First-principles data

Ba2YS3 (C2/m, monoclinic), (010) surface plane, 6.3 Å thin film by HSE06 → theoretical band gap 0.00 eV
Ca2AgN (Cmcm), (001) surface, 9.8 Å film by PBEsol → theoretical band gap 0.00 eV
Ni3AgSn2Sb (Cm, monoclinic), (010) surface plane, 6.2 Å thin film by HSE06 → theoretical band gap 0.00 eV
NiBiSe (P213, cubic) by PBEsol → theoretical band gap 0.00 eV